First-principles data

## SrNi2Ga5 (Immm)
DFT-r2SCAN results
cell volume per atom: 17.1 Å³/atom

## LuCuO2 (R-3m), temperature: 300
DFT-r2SCAN results
τ_4ph⁻¹/τ_tot⁻¹ for heat-carrying modes (r2SCAN-BTE, T = 300 K): 13 %
mean free path above which phonons carry half of the heat at 300 K (Boltzmann transport, r²SCAN): 171.5 nm